Formula  Space group  Theory  Static dielectric constant  experiment
LBO (lithium triborate)  -  r²SCANh  5.5  static permittivity 7 (single crystal, along y, 298 K, at 1 kHz, approximate, loss 0.05)
Cu2MgSiSe2S2  C2, no. 5  r²SCANh  8.2  -
Bi4Te5S  Cm  r²SCAN+rVV10  84.2  -
Pb2HgO2Cl2  C2/m, no. 12  HSEsol  25.4  -
CsHg2Cl5  P21/m, no. 11  r²SCAN+rVV10  12.3  -
Mg2VN3  Cmc21  r2SCAN  11.9  -
LiSi2N3  Cmc21, no. 36  r2SCAN  8.4  -
alpha-niobium oxyphosphate  -  r2SCAN  11.1  -
CdAlAsSe  R3m, no. 160  r2SCAN  10.3  -
ZnSnN2 (zinc tin nitride)  P3m1, no. 156  r2SCAN  29.2  -
Mg2Ge3O8  P4332  r2SCAN  8.5  -
Ag2CuAsS4  I-4, no. 82  r2SCAN  12.5  -